{"compound": "Ge2N2O", "space_group": "#8", "system": "Li_Ge center, sublattice concentration 1/12", "method": "PET-OMat-S (machine-learned potential)", "substitution energy E_sub [eV]": 5.21}
{"compound": "Cs3SO4F", "space_group": "P-43m", "system": "Se substituting for F, 1 in 4", "method": "r²SCAN+D4", "substitution energy E_sub [eV]": 6.14}
{"compound": "YZrCo2", "space_group": "P4/mmm", "system": "Hf substituting for Zr, 1 in 8", "method": "r²SCAN+rVV10", "substitution energy E_sub [eV]": -0.11}
{"compound": "NaCl-type tin selenide", "system": "Fe_Sn center, sublattice concentration 1/16", "method": "HSE06 hybrid DFT", "remark": "doubtful: it includes the strain energy of another functional's geometry", "substitution energy E_sub [eV]": 0.40}
{"compound": "Mo3S4", "space_group": "R-3", "system": "Se substituting for S (3-fold site), 1 in 16", "method": "r²SCAN+D3(BJ)", "substitution energy E_sub [eV]": 0.35}
{"compound": "AgGaHg2Te4", "space_group": "#121", "system": "Cd_Hg center, sublattice concentration 1/8", "method": "r²SCAN+D4+SOC", "remark": "doubtful: it includes the strain energy of another functional's geometry", "substitution energy E_sub [eV]": -0.62}
{"compound": "Hg3Zn5S6Se2", "space_group": "P3m1", "system": "Al substituting for Hg (site 3 of 3), 1 in 9", "method": "HSE06 hybrid DFT", "remark": "doubtful: it includes the strain energy of another functional's geometry", "substitution energy E_sub [eV]": -0.88}
{"compound": "Fe13Ga3", "space_group": "#38", "system": "Ge_Ga center (next to 12 Fe and 2 Ga), sublattice concentration 1/6", "method": "r²SCAN+rVV10", "remark": "doubtful: it includes the strain energy of another functional's geometry", "substitution energy E_sub [eV]": 0.16}
{"compound": "AlMo3Nb3Pt", "space_group": "#146", "system": "Hg_Al center, sublattice concentration 1/4", "method": "r2SCAN meta-GGA", "substitution energy E_sub [eV]": 1.74}
{"compound": "2H-niobium diselenide", "system": "P_Se center, sublattice concentration 1/36", "method": "BEEF-vdW", "remark": "doubtful: it includes the strain energy of another functional's geometry", "substitution energy E_sub [eV]": 0.73}
{"compound": "Ag2HgI4", "space_group": "P-42m", "system": "Au substituting for Hg, 1 in 4", "method": "HSE06 hybrid DFT", "substitution energy E_sub [eV]": 1.70}
{"compound": "SrY3Zn4", "space_group": "#123", "system": "La_Sr center, sublattice concentration 1/4", "method": "DFT (PBEsol)", "substitution energy E_sub [eV]": -0.41}
{"compound": "Zr3O", "space_group": "R-3c", "system": "Bi substituting for Zr, 1 in 24", "method": "r2SCAN meta-GGA", "substitution energy E_sub [eV]": 1.23}
{"compound": "BiSb5Se2Te7", "space_group": "#156", "system": "S_Se center (3-fold site), sublattice concentration 1/6", "method": "rVV10", "substitution energy E_sub [eV]": -0.06}
{"compound": "Ti3Ir4In", "space_group": "P4/mmm", "system": "Hg substituting for In, 1 in 4", "method": "r²SCAN+SOC", "substitution energy E_sub [eV]": 0.89}
{"compound": "Co5Ni3Si4", "space_group": "#6", "system": "Sb_Si center (site 4 of 4), sublattice concentration 1/8", "method": "MACE-MPA-0 (machine-learned potential)", "substitution energy E_sub [eV]": 1.99}